## TaVS5 (space group Pmm2, No. 25)
LDA results
net moment: 0.05 μB per atom

## InAl3P2As2 (space group Pm, No. 6), +2.4% biaxial strain parallel to (001)
GW (G0W0@PBE) results
calculated band gap: 1.79 eV

## YSc2GaN4 (space group R-3m, No. 166)
MACE-MPA-0 (machine-learned potential) results
shear modulus (Hill average): 97.48 GPa
Young's modulus (Hill average): 247.6 GPa
elastic constant C11: 326.4 GPa
elastic constant C12: 117.2 GPa
elastic constant C13: 91.71 GPa
elastic constant C33: 362.3 GPa

## CoAl5 (space group R-3c)
MACE-MPA-0 (machine-learned potential) results
shear modulus (Hill average): 30.00 GPa
Young's modulus (Hill average): 82.28 GPa
elastic constant C11: 146.2 GPa
elastic constant C12: 80.10 GPa
elastic constant C13: 89.79 GPa
elastic constant C33: 147.0 GPa

## Pd2GeSi (space group Pmn21, No. 31), +0.75% biaxial strain parallel to (001)
r2SCAN results
longest distance from Ge to its first shell of neighbours: 2.896 Å
strain normal to the (001) plane: -0.739 %

## CaSrHf2O6 (space group P4/mmm)
SevenNet-0 (machine-learned potential) results
volume: 14.0 Å³ per atom

## h-BN (space group P63/mmc), at 1 GPa
HSE06@PBE results
calculated band gap: 4.66 eV
expt.: BN (h-BN, P63/mmc) at ambient pressure: band gap 5.9 eV (approximate)

## MnCoS (space group F-43m)
SevenNet-l3i5 (machine-learned potential) results
volume: 13.4 Å³ per atom

## HfO2 (space group Pca21)
PBEsol results
mean electron mass: 1.81 electron masses

## Ga2Al2PAs3 (space group Cm)
PBE results
calculated band gap: 0.87 eV

## rhombohedral BaTiO3 (space group R3m), at 4 GPa
PW91 results
calculated smallest direct gap: 2.717 eV
expt.: BaTiO3 (tetragonal, P4mm) at ambient pressure: smallest direct gap 3.05 eV (single crystal, 298 K, from k^2 extrapolation, optical absorption edge)

## ReMn5Pt2 (space group P4/mmm), +3% biaxial strain in the (001) plane, other dimensions held
LDA results
density of states within about 0.2 eV of the Fermi level: 0.989 states/eV per atom
spin polarisation near the Fermi level: -9.30 %
largest spin moment on one atom: 3.166 μB

## CaHfO2S (space group P4/mmm, No. 123)
PBE0@PBE results
calculated band gap: 4.66 eV

## Be5Pt (space group F-43m, No. 216)
LDA results
remark: doubtful: the gap is so narrow that the bands may be crossed or inverted
calculated smallest direct gap: 0.759 eV

## WMoTe4 (space group P-3m1, No. 164)
HSE06@PBE results
calculated band gap: 1.11 eV

## CuBiS2 (space group Pnma, No. 62)
PBEsol+U results
calculated band gap: 0.65 eV
expt.: band gap 1.65 eV